Calculated properties

Task: estimate the HSE12 result for PtF2Br2 [Cmmm].
Answer: calculated bandgap energy 1.70 eV

Task: estimate the HSE03 result for Au$_{2}$In$_{2}$SbSn [R3m].
Answer: calculated bandgap energy 0.00 eV

Task: estimate the PBEsol+SOC result for GaAlBAs3 [P3m1] (+1.5% biaxial strain in the (0001) plane) (remark: doubtful: the gap is so narrow that the bands may be crossed or inverted).
Answer: calculated bandgap energy 0.10 eV

Q: What does r²SCAN+D3(BJ)-ATM give for AgCsHgSe$_{2}$ [I$\bar{4}$m2]?
A: The calculated bandgap energy is 0.59 eV.